crystal; space group; method; Hill shear modulus [GPa]; VRH Young's modulus [GPa]; elastic stiffness coefficient c11 [GPa]; elastic stiffness coefficient c12 [GPa]; elastic stiffness coefficient c13 [GPa]; elastic stiffness coefficient c33 [GPa]
SnZrSi2O8; I-4m2; rigid-ion Morse (force field); 102.1; 267.5; 461.4; 127.2; 133.4; 408.1